DFT results

1. C13H16N2O2 (Cc): r²SCAN+rVV10 shifted to the HSE06 gap index of refraction at 36° to the a-axis for a wavelength of 589 nm 1.75, RI at 589 nm (along b) 1.83, RI at 589 nm (23° from the c axis) 1.83
2. C12H24MgO2 (P-1): r²SCAN+rVV10 shifted to the HSE06 gap index of refraction at 34° to the b-axis for a wavelength of 589 nm 1.63, index of refraction at 53° to the a-axis for a wavelength of 589 nm 1.63, refractive index at 589 nm nearly normal to the ab plane 1.67
3. Zn6O(BO3)3(OH) (R3c): r²SCAN shifted to the HSE06 gap n(E ⊥ c) at 589 nm 1.65, n (E ∥ c, λ = 589 nm) 1.70
4. silver fluorosulfate (AgSO3F) (P21): r²SCAN shifted to the HSE06 gap refractive index at 589 nm nearly normal to the ab plane 1.62, RI at 589 nm (along b) 1.65, index of refraction at 6° to the a-axis for a wavelength of 589 nm 1.67
5. C8H6O5Pb (P21/c): r²SCAN+rVV10 shifted to the HSE06 gap RI at 589 nm (along b) 1.75, RI at 589 nm (16° from the c axis) 1.93, index of refraction at 35° to the a-axis for a wavelength of 589 nm 2.12
6. Rb2SeBr2Cl4 (I4/mmm): r²SCAN+rVV10 shifted to the HSE06 gap n(E ⊥ c) at 589 nm 2.25, n (E ∥ c, λ = 589 nm) 2.57
7. K2AgMnBr5 (Cmc21): r²SCAN+U+rVV10 shifted to the HSE06 gap index of refraction for a-polarized light (589 nm) 1.88, RI at 589 nm (along b) 1.88, n (E ∥ c, λ = 589 nm) 1.87
8. Ca2PbBr6 (C2/m): r²SCAN+rVV10 shifted to the HSE06 gap index of refraction at 37° to the a-axis for a wavelength of 589 nm 1.94, RI at 589 nm (along b) 2.00, RI at 589 nm (43° from the c axis) 2.02
9. Li2CdGeBr6 (R3): r²SCAN+rVV10 shifted to the HSE06 gap n(E ⊥ c) at 589 nm 2.23, n (E ∥ c, λ = 589 nm) 2.22
10. PbZrO3 (Amm2): r²SCAN shifted to the HSE06 gap index of refraction for a-polarized light (589 nm) 2.39, RI at 589 nm (along b) 2.38, n (E ∥ c, λ = 589 nm) 2.34 [observed: PbZrO3 (Pbam): refractive index 2.18 (at 589 nm, middle principal value), refractive index 2.16 (at 589 nm, least principal value)]
11. BaSrPdO3 (C2/m): r²SCAN shifted to the HSE06 gap n (E ∥ c, λ = 589 nm) 2.11, refractive index at 589 nm normal to the bc plane 2.37, RI at 589 nm (along b) 2.39
12. Ba2Ag2ZnO2Se2 (I4/mmm): r²SCAN shifted to the HSE06 gap n(E ⊥ c) at 589 nm 2.56, n (E ∥ c, λ = 589 nm) 2.86
13. triclinic H3BO3 (P-1): r²SCAN+rVV10 shifted to the HSE06 gap refractive index at 589 nm normal to the bc plane 1.39, RI at 589 nm (26° from the c axis) 1.51, index of refraction at 56° to the b-axis for a wavelength of 589 nm 1.52
14. Bi2RuO5 (P21/c): r²SCAN shifted to the HSE06 gap RI at 589 nm (along b) 2.66, RI (λ = 589 nm, ⊥ ab plane) 2.76, index of refraction for a-polarized light (589 nm) 3.47
15. SrCu2CdF8 (I-4): r²SCAN shifted to the HSE06 gap n(E ⊥ c) at 589 nm 1.54, n (E ∥ c, λ = 589 nm) 1.49
16. Cs2SrBr3Cl (Immm): r²SCAN+rVV10 shifted to the HSE06 gap index of refraction for a-polarized light (589 nm) 1.65, RI at 589 nm (along b) 1.66, n (E ∥ c, λ = 589 nm) 1.67
17. CuZn2SbSe4 (I-42m): r²SCAN+rVV10 shifted to the HSE06 gap n(E ⊥ c) at 589 nm 3.37, n (E ∥ c, λ = 589 nm) 3.21
18. Rb3IrF7 (Cm): r²SCAN shifted to the HSE06 gap RI at 589 nm (23° from the c axis) 1.51, index of refraction at 41° to the a-axis for a wavelength of 589 nm 1.55, RI at 589 nm (along b) 1.56
19. SrPtUO6 (P-31c): r²SCAN shifted to the HSE06 gap n(E ⊥ c) at 589 nm 2.26, n (E ∥ c, λ = 589 nm) 2.02
20. CsTl (Fddd): r²SCAN shifted to the HSE06 gap index of refraction for a-polarized light (589 nm) 2.94, RI at 589 nm (along b) 2.47, n (E ∥ c, λ = 589 nm) 2.65
21. lead titanate (PbTiO3) (C2/c): r²SCAN shifted to the HSE06 gap RI at 589 nm (along b) 2.23, RI at 589 nm (27° from the c axis) 2.27, index of refraction at 25° to the a-axis for a wavelength of 589 nm 2.37 [observed: PbTiO3 (P4mm): refractive index 2.6676 (at 632.8 nm, in the basal plane, 298 K)]
22. Pb2HgI4 (R-3m): r²SCAN shifted to the HSE06 gap + SOC n(E ⊥ c) at 589 nm 3.05, n (E ∥ c, λ = 589 nm) 3.03
23. Li2AlB5O10 (P21/c): r²SCAN shifted to the HSE06 gap n (E ∥ c, λ = 589 nm) 1.53, index of refraction for a-polarized light (589 nm) 1.54, RI at 589 nm (along b) 1.58
24. NiPS (Pbcn): r²SCAN+rVV10 shifted to the HSE06 gap index of refraction for a-polarized light (589 nm) 3.49, RI at 589 nm (along b) 3.97, n (E ∥ c, λ = 589 nm) 3.93